Within DFT-LDA, hexagonal Co3Ni (#187) (+0.5% biaxial strain in the (0001) plane) is found to have a net magnetic moment of 1.31 μB per atom. trigonal Hg2Mg4SeTe5 (#156) was studied in HSEsol, where its calculated smallest direct gap equals 0.922 eV. Within GGA-PBEsol, trigonal In5AlN3P3 (#156) is found to have a volume of 19.2 Å³ per atom. Within GGA-PBEsol, D019 Fe3Ge (P63/mmc) (-3.6% biaxial strain in the (0001) plane) is found to have a strain normal to the (0001) plane of 2.252 %. triclinic C6H14P4O4Te2 (#2) (+2.4% biaxial strain in the (001) plane) was studied in HSE06+D3(BJ), where its calculated band gap equals 1.19 eV. Within M05-2X, K2Al2IBr5 (P1) (on the lattice of K2In2IBr5) is found to have a calculated smallest direct gap of 4.775 eV. Within DFT-LDA, trigonal In3BN2P2 (#156) (remark: doubtful: it includes the strain energy of another functional's geometry) is found to have a formation energy of -0.13 eV per atom. Within revTPSS, tetragonal BaTiPb2O6 (#99) (remark: doubtful: it includes the strain energy of another functional's geometry) is found to have a formation energy of -2.02 eV per atom. Within r²SCAN, hexagonal V3AlN2 (#194) is found to have a bulk modulus of 224 GPa. Within MACE-MPA-0 (machine-learned potential), hexagonal Fe2CoPd (#187) is found to have a formation energy of 0.07 eV per atom. Within r²SCAN, Cu2CrGeSe4 (I-42m) is found to have a density of states within about 0.2 eV of the Fermi level of 0.255 states/eV per atom, a spin polarisation near the Fermi level of 99.99 % and a largest spin moment on one atom of 3.810 μB. Within r²SCAN+rVV10, In2Se (P-3m1) (remark: doubtful) is found to have a mean Fermi velocity of 8.031 10⁵ m/s.